DFT results

Crystal & Symmetry & Method & Result \\
\hline
InBaGe & P3m1 & r²SCAN & K0 40 GPa \\
YMg4Al2 & Cmmm & r²SCAN & imaginary part of the interband dielectric function at 3 eV 12; imaginary part of the interband dielectric function at 5 eV 3.1 \\